DFT results

Q: What does DFT-PBEsol give for P at the Se position (PSe) in FeRbSe2 in C2/c, monoclinic (1/16 substitution) (remark: doubtful: the moment doesn't fit the electron count, so bands are partly filled on this k-mesh)?
A: The net spin magnetisation per cell is 0.668 Bohr magnetons and the largest atomic spin magnetic moment is 2.724 Bohr magnetons.

Q: What does DFT-r2SCAN give for Se at the S position (SeS) (5-fold site) in MnSbS2Cl in Pnma, orthorhombic (1/16 substitution) (remark: not the ground state)?
A: The net spin magnetisation per cell is 40 Bohr magnetons and the largest atomic spin magnetic moment is 4.497 Bohr magnetons.

Task: estimate the DFT-r2SCAN result for a neutral As vacancy (VAs) (next to 4 Ga) in ordered In0.25Ga0.75P0.5As0.5 in Pmm2, orthorhombic (32-site supercell).
Answer: net spin magnetisation per cell 0.924 Bohr magnetons and largest atomic spin magnetic moment 0.120 Bohr magnetons

Task: estimate the DFT-PBEsol result for a neutral Pt vacancy (VPt) (site 2 of 5) in Pt12Mn3Hf in P4/mmm, tetragonal (32-site supercell) (remark: doubtful).
Answer: net spin magnetisation per cell 24.52 Bohr magnetons

Q: What does DFT-PBEsol give for Hf at the Ca position (HfCa) in scheelite-type calcium tungsten oxide (Hf doping level: 25%) (remark: doubtful: the moment doesn't fit the electron count, so bands are partly filled on this k-mesh)?
A: The net spin magnetisation per cell is 0.890 Bohr magnetons and the largest atomic spin magnetic moment is 0.393 Bohr magnetons.

Q: What does PBEsol+D3(BJ) give for Pb at the P position (PbP) (3-fold site) in MgP2 in Cmce, orthorhombic (1/48 substitution) (remark: doubtful: the moment doesn't fit the electron count, so bands are partly filled on this k-mesh)?
A: The net spin magnetisation per cell is 0.503 Bohr magnetons and the largest atomic spin magnetic moment is 0.167 Bohr magnetons.

Task: estimate the DFT-PBEsol result for a neutral Pb-on-Se antisite defect (PbSe) (site 1 of 3) in ordered Pb2CdSe2.5Te0.5 in P-3m1, trigonal (36-site supercell) (remark: doubtful).
Answer: net spin magnetisation per cell 0.228 Bohr magnetons and largest atomic spin magnetic moment 0.032 Bohr magnetons

Task: estimate the r2SCAN+D3(BJ)-ATM result for a neutral B interstitial in Sr5Cu2O8 in I4/mmm (45-atom cell) (remark: doubtful: the moment doesn't fit the electron count, so bands are partly filled on this k-mesh).
Answer: net spin magnetisation per cell 0.778 Bohr magnetons and largest atomic spin magnetic moment 0.206 Bohr magnetons

Q: What does DFT-r2SCAN give for Na at the Ca position (NaCa) in FeCaO2Cl in C2/m, monoclinic (1/6 substitution) (remark: not the ground state)?
A: The net spin magnetisation per cell is 29 Bohr magnetons and the largest atomic spin magnetic moment is 3.923 Bohr magnetons.

Task: estimate the DFT-PBEsol result for a neutral Al vacancy (VAl) (site 5 of 5) in ordered AlAs0.4Sb0.6 in R3m, rhombohedral (40-site supercell) (remark: doubtful).
Answer: net spin magnetisation per cell 0.183 Bohr magnetons and largest atomic spin magnetic moment 0.049 Bohr magnetons

Task: estimate the DFT-PBEsol result for a neutral Ga vacancy (VGa) (site 4 of 4) in Al3Ga4AsSb6 in P1, triclinic (42-site supercell) (remark: doubtful: the moment doesn't fit the electron count, so bands are partly filled on this k-mesh).
Answer: net spin magnetisation per cell 0.837 Bohr magnetons and largest atomic spin magnetic moment 0.076 Bohr magnetons

Task: estimate the r2SCAN+rVV10 result for P at the S position (PS) (next to 1 Hf) in HfBa2OS3 in Immm, orthorhombic (1/15 substitution).
Answer: net spin magnetisation per cell 1 Bohr magnetons and largest atomic spin magnetic moment 0.550 Bohr magnetons